Calculated properties

We ran HSE06 on r2SCAN geometries on an O atom (neighbours Ga at 1.80 Å (which has 2 O), Ga at 1.86 Å (4 O), Zn at 2.04 Å (4 O); 3.03 Å from the defect) at an O vacancy holding one H (charge 0; as H on metal; the missing O was bonded to 2 Ga and 1 Zn; nearest metals Ga at 2.1 Å, Ga at 2.5 Å, Zn at 2.7 Å, Ga at 3.4 Å and In at 3.4 Å) in amorphous InGaZnO4 of low density (5.24 g/cm³) (remark: not checked against measurements; a learned potential made the glass; this form is never the stable one in HSE06) and found that its A_iso(¹⁷O) is -54.4 MHz, its ¹⁷O hyperfine principal value (smallest in magnitude) is -37.7 MHz, its principal ¹⁷O hyperfine coupling constant of intermediate magnitude is -38.5 MHz and its oxygen-17 principal hyperfine parameter A of largest magnitude is -86.9 MHz.